Computed values

Ni(CH₂CHCH₂)₂* → Ni(CH₂CHCH₂)* + CH₂CHCH₂* on the (110) face of NiAl, Al/Ni-terminated, with 10.7 H nm⁻² preadsorbed, slab cell with a surface area of 0.94 nm² by harmonic transition-state theory on r2SCAN+rVV10//rev-vdW-DF2 (remark: the same calculation in rev-vdW-DF2 missed its lab check on clean surfaces' barriers; the layer rearranges into a higher form than its reference, and a lower one may exist; may be too fast, as any rise to the separated fragments isn't counted) → log10 of the forward rate constant in s⁻¹ (200 °C) 11.9, log10 of the forward rate constant in s⁻¹ (300 °C) 12.1, log10 of the forward rate constant in s⁻¹ (400 °C) 12.2, log10 of the reaction probability per collision from the gas (300 °C, if the layer doesn't block it) -0.1